Calculated properties

HSE06 on r2SCAN geometries gives an O atom (bonded to 1 In, 1 Ga and 1 Zn; 3.78 Å from the defect) at interstitial H (charge -1; as a hydroxyl; nearest metals Ga at 2.3 Å, Ga at 2.4 Å, Ga at 3.0 Å, Ga at 3.0 Å and Ga at 3.1 Å) in low-density a-InGaZnO4 model with ρ = 5.53 g·cm⁻³ (remark: such values missed their lab check; a learned potential made the glass; metals trap two of the electrons, and in HSE06 such forms are almost never as stable as charge +1; includes a lasting rearrangement of the glass) a ¹⁷O quadrupolar coupling constant C_Q of 5.64 MHz.